Formula, Space group, Case, Theory, Result
Sr5Bi3N, I4/mcm, Kr replacing Bi (Kr_Bi), the study of a defect in DD-RSH-CAM (with r2SCAN+rVV10's lattice and size correction), DD-RSH-CAM donor transition level below the conduction band minimum 0.16 eV; DD-RSH-CAM energy separation between the deepest defect level and the nearer of the VBM and CBM 0.16 eV
Ba3InN, Pm-3m, -, r²SCAN, crystallographic density D_x 5.12 g cm⁻³; energy above the convex hull of competing phases 85 meV per atom; cohesive energy 3.17 eV per atom; electronic DOS g(E_F) 0.68 per eV per atom